Compound, Space group, Case, Theory, Remark, Result
SrRuO3, R-3c, "neutral Ru vacancy, 30-atom cell", DFT (PBEsol), doubtful, "near-Fermi-level density of states (DOS, window half-width ≈ 0.4 eV) 0.527 states/eV per atom; spin polarization near E_F 14.71 %; net spin magnetic moment per cell 2.65 Bohr magnetons; largest local spin magnetic moment μ_spin 1.111 Bohr magnetons"
Na4GaI5, C2/m, "(100) surface, 13.1 Å film", SCAN, -, calculated E_g 3.4 eV
Ti3Ta5C8, C222, -, r2SCAN meta-GGA, -, "near-Fermi-level density of states (DOS, window half-width ≈ 0.4 eV) 0.288 states/eV per atom"
BiY6Mg5, Immm, -, HSE06 hybrid DFT, -, "near-Fermi-level density of states (DOS, window half-width ≈ 0.4 eV) 0.607 states/eV per atom"
GaAl5P2As4, C2, -, r2SCAN meta-GGA, -, formation energy from the elements -0.3 eV per atom
Pd3Ti3Ge2Si, -, "slab cut parallel to the (10-10) plane, about 11 Å thick (on the ordered crystal's own axes), with Ta for the outermost Ge", HSE06 hybrid DFT, -, "near-Fermi-level density of states (DOS, window half-width ≈ 0.2 eV) 0.694 states/eV per atom"
beta-mercury sulfide, F-43m, "arsenic replacing mercury, 1 in 27", DFT-LDA, -, calculated HOMO-LUMO energy gap ΔE_HL 0.000 eV
HfTa2Al2, P4/mbm, "(101) surface, 10.8 Å film", HISS, -, "near-Fermi-level density of states (DOS, window half-width ≈ 0.2 eV) 0.387 states/eV per atom"
Sc6BiSe3, P21/m, -, DFT (PBEsol), -, elastic-constant Debye temperature T_D 285.7 K
CaYAgS3, C2/m, "As substituting for S (next to 4 Ag and 2 Y), 1 in 18", mBEEF, doubtful: it includes the strain energy of another functional's geometry, ΔE_sub 1.8 eV
CuCd3Ti8, C2/m, -, DFT (PBEsol), -, formation energy from the elements -0.1 eV per atom
CdHg2Te3, P3m1, "Au substituting for Hg (site 3 of 4), 1 in 12", SOGGA, -, ΔE_sub 0.6 eV
TiZrAs2Te2, Imm2, "(100) surface plane, 7.2 Å film", SevenNet-l3i5 (machine-learned potential), -, E_surf 0.8 J/m²
A15 tungsten, -, "lanthanum at a substitutional site (14-fold site), 1 in 32", DFT (PBEsol), -, "near-Fermi-level density of states (DOS, window half-width ≈ 0.4 eV) 0.552 states/eV per atom"
SnBa2Ge, P21/m, "neutral barium monovacancy (next to 8 Ba, 3 Ge and 4 Sn), 32-atom cell", BEEF-vdW, -, "near-Fermi-level density of states (DOS, window half-width ≈ 0.4 eV) 0.393 states/eV per atom"
ZrHf5C3N3, P3m1, "neutral carbon-on-nitrogen antisite defect (site 2 of 3), 36-atom cell", HSE06 hybrid DFT, -, "near-Fermi-level density of states (DOS, window half-width ≈ 0.4 eV) 0.176 states/eV per atom"
TaSiTe, P4/nmm, "neutral silicon-on-tantalum antisite defect, 24-atom cell, from the pure elements", PET-OMat-S (machine-learned potential), doubtful: it includes the strain energy of another functional's geometry, formation energy E_f 2.6 eV
Mg3RhCu2, P-3m1, "(10-10) surface, 15.2 Å film", r²SCAN+D3(BJ)-ATM, -, "near-Fermi-level density of states (DOS, window half-width ≈ 0.2 eV) 0.373 states/eV per atom"
YScRhPt, P4mm, "neutral Rh vacancy, 32-atom cell, from the pure elements", r2SCAN meta-GGA, -, formation energy E_f 1.8 eV
Rh6Co2Ru, Immm, -, MACE-MPA-0 (machine-learned potential), -, bulk modulus 261 GPa
sodium permanganate, P21/c, "iron replacing manganese, 1 in 4", DFT (PBEsol), -, ΔE_sub 2.8 eV
NiZrSi, P4/nmm, -, DFT (PBEsol), -, formation energy from the elements -0.9 eV per atom
hexagonal lanthanum oxide, P-3m1, "titanium replacing lanthanum, 1 in 18", r²SCAN+rVV10, "doubtful: the run may have ended in a false, metastable or unconverged electronic or spin state", largest local spin magnetic moment μ_spin 0.550 Bohr magnetons
Co4MoNb, P-3m1, -, HSE06 hybrid DFT, -, calculated E_g 0.0 eV